DFT results

formula, space group, system, functional, EA [eV]
Si2GeSn, Ama2, "(100) surface, 10.0 Å film, hydrogen-capped", r2SCAN, 3.6
YLaAsSb, R3m, "(11-20) facet, 6.5 Å thick layer", HSE12s, 3.6
Ca2MgAsSb, Cmc21, "(100) surface, 8.8 Å film", HSE12s+SOC, 2.9
GeSi5, P2_1/m, "(010) facet, H-terminated 7.7 Å slab", LDA, 3.7
SnAg2Sc2S6, C2/m, "(010) facet, 11.2 Å thick layer", r2SCAN+rVV10, 4.3
In2AgAsSe2, I-4m2, "(100) facet, 8.5 Å thick layer", HISS+SOC, 4.5
AsSBr, P21/m, "sheet, 3 layers", r2SCAN+D3(BJ), 4.8
Pb6S5Te, C2/m, "(010) surface, 12.8 Å film", sX-LDA, 3.5
Al3Ga2PAs4, R3m, "(11-20) facet, 4.0 Å thick layer", PBEsol, 3.8
Pd2Se3, Cmcm, "freestanding sheet, number of layers: 3", LDA, 4.7
H2P2ZrO6, -, freestanding sheet, r2SCAN, 2.0
SnAu2SrS4, I222, "(010) facet, 7.6 Å thick layer", PBEsol, 4.2